Simulation summary

otherwise clean Si0.5Ge0.5(001)-(2×1) coherently strained to Si (−2.0% strain), reaction SbH* → Sb* + H* (decomposition of an adsorbed fragment; the group's H moves to a surface Ge atom that is bonded to its site) bridging neighbouring atoms of two dimers in one row (Si and Si), A = 2.36 nm² per surface cell / r2SCAN+rVV10 (remark: one random arrangement of the alloy; the reference surface relaxed to a lower form) / H-Ge distance at the transition state (a bond that the reaction forms): 1.86 Å / Sb-H distance at the transition state (a bond that the reaction breaks): 1.98 Å / lower bound on the transition state's imaginary frequency: 261 cm-1
(001)-(2×1) surface of Ge, clean away from the reaction site, reaction C3H7* → H* + C3H6(g) (β-hydride elimination; the group's β H atom goes to a surface Ge atom that is two bonds from its site) at the two atoms of one dimer (Ge-C3H7 and Ge-H), A = 2.56 nm² per surface cell / r2SCAN+rVV10 / H-Ge distance at the transition state (a bond that the reaction forms): 1.62 Å / C-H distance at the transition state (a bond that the reaction breaks): 1.95 Å / Ge-C distance at the transition state (a bond that the reaction breaks, shorter of two): 2.20 Å / Ge-C distance at the transition state (a bond that the reaction breaks, longer of two): 3.13 Å / lower bound on the transition state's imaginary frequency: 491 cm-1